{"formula": "amorphous W36Si14N50 with one tungsten atom removed", "case": "mean value over the sites sampled", "xc": "PBEsol on r²SCAN geometries", "remark": "not checked against measurements; a learned potential made the glass; some hops don't start from their lowest state; sites were chosen for an easy hop of the host's atom", "E_m (adjacent W atom into the vacancy) [eV]": 1.49}
{"formula": "a vacancy of W in amorphous W2N", "case": "mean over sites", "xc": "PBEsol on r²SCAN geometries", "remark": "not checked against measurements; a learned potential made the glass; sites were chosen for an easy hop of the host's atom", "E_m (adjacent W atom into the vacancy) [eV]": 1.58}
{"formula": "amorphous WSi2 with one tungsten atom removed", "case": "mean value over the sites sampled", "xc": "r2SCAN", "remark": "not checked against measurements; a learned potential made the glass; sites were chosen for an easy hop of the host's atom", "E_m (adjacent W atom into the vacancy) [eV]": 2.35}
{"formula": "amorphous Ta40W35Si25 with one tungsten atom removed", "case": "mean value over the sites sampled", "xc": "PBEsol on r²SCAN geometries", "remark": "not checked against measurements; a learned potential made the glass; only 2 sites gave a value; sites were chosen for an easy hop of the host's atom", "E_m (adjacent W atom into the vacancy) [eV]": 1.49}
{"formula": "amorphous W39Si23N38 with one tungsten atom removed", "case": "mean value over the sites sampled", "xc": "PBEsol on r²SCAN geometries", "remark": "not checked against measurements; a learned potential made the glass; sites were chosen for an easy hop of the host's atom", "E_m (adjacent W atom into the vacancy) [eV]": 1.43}